Simulation summary

At the r2SCAN+rVV10 level, Be₄P₂S (space group I-4m2, no. 119) shows a net spin moment of 0.0 Bohr magnetons per atom. According to r2SCAN, CDy₃Pb (space group Pm-3m, no. 221) (remark: 4f moments left out) has a net spin moment of 0.0 Bohr magnetons per atom. At the r2SCAN level, Heusler CuAuZn2 (space group Fm-3m) shows a net spin moment of 0.0 Bohr magnetons per atom. At the r2SCAN level, DyCdGa (space group P-62m) (remark: 4f moments left out) shows a net spin moment of 0.0 Bohr magnetons per atom. At the r2SCAN level, GeH₃K₂ (space group P3m1, no. 156) shows a net spin moment of 0.0 Bohr magnetons per atom. At the r2SCAN level, Rh2Zn (space group Immm) shows a net spin moment of 0.3 Bohr magnetons per atom. According to r2SCAN+U, Ag₂O₃ (space group Fdd2, no. 43) has a net spin moment of 0.0 Bohr magnetons per atom. According to r2SCAN, B₄CTi₃ (space group P6₃/mmc, no. 194) has a net spin moment of 0.0 Bohr magnetons per atom. According to r2SCAN+U, Ni₁₅O₂₄Ti₄ (space group P-3m1, no. 164) has a net spin moment of 0.4 Bohr magnetons per atom. According to r2SCAN, CrNbO₄ (space group P2/c, no. 13) has a net spin moment of 0.0 Bohr magnetons per atom. According to r2SCAN, Co₄Fe₃Si (space group Im-3m, no. 229) has a net spin moment of 2.0 Bohr magnetons per atom. At the rev-vdW-DF2 level, Ge₂InTe₄ (space group R-3m, no. 166) shows a net spin moment of 0.0 Bohr magnetons per atom. According to HSE06, CsPbRbZn (space group Pnma, no. 62) has a net spin moment of 0.0 Bohr magnetons per atom. According to r2SCAN, CdF₆Pb (space group R-3, no. 148) has a net spin moment of 0.0 Bohr magnetons per atom. According to r2SCAN, Be₂C₃Mo₂ (space group P6₃/mmc, no. 194) has a net spin moment of 0.0 Bohr magnetons per atom. According to r2SCAN0, HgO₅Si₂ (space group P2₁/c, no. 14) has a net spin moment of 0.0 Bohr magnetons per atom.